Simulation summary

| crystal | space group | method | result |
|---|---|---|---|
| D03 vanadium-gallium | - | PBE | ΔEf -0.13 eV atom⁻¹ |
| AsCaRb | P4/nmm | r2SCANh | calculated direct gap Eg^dir 2.48 eV; crystal density 3.17 g cm⁻³; formation energy ΔEcp relative to the most competing phases -102 meV per atom |
| hexagonal Laves phase Fe2Hf | - | PBE | ΔEf -0.33 eV atom⁻¹ |
| spinel MgO4Ti2 | - | HSE06 | calculated bandgap energy 1.53 eV |
| Ag6Te | P4/mmm | r2SCAN+rVV10 | magnetic moment 0.00 μB per atom |
| BaC4N4Pd | P4/mmm | r2SCAN | magnetic moment 0.00 μB per atom |
| Ba4MnO5 | Pmmn | r2SCAN | ΔEf -2.60 eV atom⁻¹ |
| Li3La3HgTl2 | P-62m | r2SCAN | atomic volume 27.6 Å³ per atom |